Computed values

tetragonal GaIn2NSb2 (I-4m2, no. 119), (100) surface plane, 4.1 Å film; PBE+D3; computed band gap: 0.00 eV
diamond-cubic germanium; MACE-MPA-0 (machine-learned potential); polycrystalline longitudinal sound velocity: 5.041 km s⁻¹; transverse acoustic velocity v_T in polycrystalline form: 2.884 km s⁻¹; θ_D from the mean sound velocity: 333.6 K [lab value: longitudinal speed of sound = 5.18 km/s (293 K), transverse speed of sound = 3.207 km/s (cubic, 0 K), Debye temperature = 375 K (0 K, from elastic constants)]